LaLuCu2O4 [P-3m1]; HSE06; theoretical band gap: 3.98 eV
C6H4BCl3N2Se [C2/m]; r²SCAN+D3(BJ); CBM effective mass: 2.82 mₑ
Na3PuO4 [Fmmm], (001)-plane biaxial strain: +3.6%; PBE0; maximum site-projected spin moment: 2.750 μ_B; strain-induced change in total energy: 13.67 meV/atom; avg. in-plane stress (+ = tension): 4.431 GPa
PbCdSTe [R3m], (0001)-plane biaxial strain: -3%; OFR2 (remark: doubtful: the gap is so narrow that the bands may be crossed or inverted); theoretical band gap: 0.08 eV
Zn2Sb2O7 [C2/m], uniaxial strain ∥ [001]: +2.4%, transverse dimensions constant; r2SCAN; reciprocal of the direction-averaged inverse hole effective mass: 2.860 mₑ; strain-induced change in total energy: 1.534 meV/atom; uniaxial stress σ (positive in tension): 1.989 GPa
MgNa2SnSe4 [I-4]; HSE06 (remark: doubtful: it relaxed to a cell whose proportions differ from the given one's by over 8%); theoretical band gap: 2.77 eV
MnPt6Ni5 [Immm]; N12; D(E) averaged from about 0.4 eV below to about 0.4 eV above E_F: 1.475 states/eV per atom; spin polarisation near the Fermi level: -18.73 %; maximum site-projected spin moment: 3.395 μ_B
Ge6SSe3Te2 [P3m1], ε_biax = +3% in the (0001) plane, all other strains zero; PET-MAD-S 1.6 (machine-learned potential); strain-induced change in total energy: 14.24 meV/atom; avg. in-plane stress (+ = tension): 2.916 GPa